| compound | space group | case | theory | remark | formation energy per atom [eV per atom] |
|---|---|---|---|---|---|
| Y₃Sc₄N₇ | R3̄m | ordered R3̄m structure with 14% unlike-atom pairs | optB88-vdW | doubtful: it includes the strain energy of another functional's geometry | -2.12 |